Calculated properties

At the transition-state theory on optB88-vdW//r2SCAN+rVV10 (no better than guessing on published processes) level, the initial uptake of MoCl5 after the inhibitor pentanenitrile (100 Pa; a full layer wherever it stays) on clean Mo(110) surface versus an a-SiO₂ surface with 4.1 OH groups per nm² (at 10 Pa precursor) (remark: r2SCAN+rVV10 missed its lab check on sticking probabilities; first steps on ideal surfaces, not a film's selectivity; one patch of a glass that a learned potential made; the limits are for a further step that takes 1 s or no time; the slab has a lower form; this approach missed its lab check on selectivity; uptake on Mo(110) may be too high; uptake on SiO2 may be too low) shows a lower limit of log10 of the uptake rate on Mo(110) over that on SiO2 (400 °C) of -1.7, a lower limit of log10 of the uptake rate on Mo(110) over that on SiO2 (550 °C) of -4.0, a upper limit of log10 of the uptake rate on Mo(110) over that on SiO2 (400 °C) of 0.4 and a upper limit of log10 of the uptake rate on Mo(110) over that on SiO2 (550 °C) of 1.0.